Calculated properties

Compound & Space group & Functional & Volume per atom [Å3/atom] \\
\hline
Mg$_2$AlB$_4$ & Immm & r²SCAN & 10.4 \\
Sn2SeI2 & P-3m1 & r2SCAN+rVV10 & 34.8 \\